PBEsol on r²SCAN geometries predicts that rhenium impurity atoms dissolved in AlRu (space group Pm$\bar{3}$m) (rich limits from the elemental reference phases or the onset of spontaneous vacancy formation, neglecting secondary compound phases) (remark: the same calculation in r2SCAN missed its lab check; this route is in doubt) has an activation energy for Ru-vacancy-mediated diffusion at equilibrium under Ru-rich conditions, referenced to the most stable site of 5.54 eV, a Q (V_Al mechanism, equilibrium, Ru-rich, from the most stable site) of 7.12 eV, a Q (V_Ru mechanism, equilibrium, Al-rich, from the most stable site) of 2.80 eV and an activation energy for Al-vacancy-mediated diffusion at equilibrium under Al-rich conditions, referenced to the most stable site of 9.39 eV.